DFT results

| Crystal | System | Functional | Remark | Result |
|---|---|---|---|---|
| gaseous CrBr2 | name: chromium dibromide | CCSD(T)//ωB97X-D3(BJ) | not checked against measurements | VIE 9.59 eV; adiabatic ionisation potential (AIP) 9.37 eV; VEA 2.40 eV; AEA 2.72 eV; first VDE of the corresponding monoanion 2.88 eV |
| gaseous LuI3 | name: lutetium triiodide | PBE0-D3(BJ)//ωB97X-D3(BJ) | not checked against measurements | VIE 9.17 eV; adiabatic ionisation potential (AIP) 8.99 eV; AEA 1.77 eV |
| gaseous InCl2(OH) | name: dichloro(hydroxo)indium | PBE0-D3(BJ)//ωB97X-D3(BJ) | not checked against measurements | VIE 11.20 eV; adiabatic ionisation potential (AIP) 10.52 eV; VEA 0.95 eV; AEA 2.10 eV; first VDE of the corresponding monoanion 3.17 eV |
| gaseous cyclohexanone | - | B2GP-PLYP-D3(BJ)//ωB97X-D3(BJ) | - | VIE 9.31 eV; adiabatic ionisation potential (AIP) 9.10 eV |
| gaseous RuCl(CO)3 | name: tricarbonylchlororuthenium | ωB97M-V//ωB97X-D3(BJ) | not checked against measurements | VIE 9.14 eV; adiabatic ionisation potential (AIP) 8.06 eV; VEA 2.35 eV; first VDE of the corresponding monoanion 3.46 eV |
| gaseous MoO(NMe2)2 | name: bis(dimethylamido)oxomolybdenum | r2SCAN-D4//ωB97X-D3(BJ) | not checked against measurements | VIE 5.90 eV; adiabatic ionisation potential (AIP) 5.92 eV; AEA 0.64 eV; first VDE of the corresponding monoanion 0.76 eV |
| gaseous Si2H4 | name: disilene | CCSD(T)//ωB97X-D3(BJ) | - | VIE 8.14 eV; adiabatic ionisation potential (AIP) 8.00 eV; AEA 1.16 eV |
| gaseous IrOF3 | name: trifluorooxoiridium | r2SCAN-D4//ωB97X-D3(BJ) | not checked against measurements | VIE 11.19 eV; adiabatic ionisation potential (AIP) 11.05 eV; VEA 2.99 eV |
| gaseous Si(OSiH3) | name: (siloxo)silicon | CCSD(T)//ωB97X-D3(BJ) | not checked against measurements | VIE 6.70 eV; adiabatic ionisation potential (AIP) 6.23 eV; VEA 0.55 eV; AEA 0.77 eV; first VDE of the corresponding monoanion 1.00 eV |
| gaseous InMe2(OAc) | name: (acetato)dimethylindium | B2GP-PLYP-D3(BJ)//ωB97X-D3(BJ) | not checked against measurements | VIE 9.59 eV; adiabatic ionisation potential (AIP) 8.57 eV; adiabatic electron affinity (anion optimises to a rearranged structure) 0.22 eV; vertical detachment energy of the rearranged anion 1.73 eV |
| gaseous Ir(CO)2 | name: dicarbonyliridium | CCSD(T)//ωB97X-D3(BJ) | not checked against measurements | VIE 8.52 eV; AEA 2.15 eV; first VDE of the corresponding monoanion 2.81 eV |
| gaseous BBr2 | name: boron dibromide | ωB97M-V//ωB97X-D3(BJ) | not checked against measurements | VIE 8.33 eV; VEA 0.92 eV; AEA 1.69 eV; first VDE of the corresponding monoanion 2.57 eV |